Calculations on the reaction O-Hf(C5H5)(NMe2)2* + iPrOH → O-Hf(C5H5)(NMe2)(OiPr)* + HNMe2 (co-reactant's ligand exchange; following O-H* + HfCp(NMe2)3 → O-Hf(C5H5)(NMe2)2* + HNMe2; the grafted Hf is bonded to one O of the surface) on low-cristobalite SiO2(101) with 4.9 single silanol groups per square nanometre (surface supercell of 1.63 nm²) with ωB97M-V//r2SCAN+rVV10 (remark: not checked against measurements) yield a precursor-state adsorption energy before reaction (negative = bound) of -0.91 eV and a reaction energy from separated reactants to separated products, best site found of -0.92 eV.
With HSE06-D3(BJ)//r2SCAN+rVV10 with a CCSD(T) cluster correction, we obtain for the reaction SnCl2(g) + H* → SnHCl2* (insertion in a surface bond) at a surface Si atom on hydrogen-terminated Si(001)-2×1 surface (simulation cell of area 2.36 nm²) (remark: not checked against measurements) an energy of adsorption of the unreacted species (exothermic taken as negative) of -0.68 eV and a reaction energy relative to the separated reactants of -0.52 eV.
Calculations on the etch step (*Ge)2(*SiH)Ge(OH) + H2O(g) → (*Ge)2Ge(OH)2 + *SiH2 (H2O breaking the Ge-Si dimer bond) on Si0.5Ge0.5(100)(2×1) with one H per dimer atom (cell area 1.22 nm²) with HSE06-D3(BJ)//r2SCAN+rVV10 (remark: not checked against measurements; one random arrangement of the alloy) yield an adsorption energy of the unreacted molecule (negative = exothermic) of -0.47 eV and a reaction energy from the separated reactants to the product of -0.27 eV.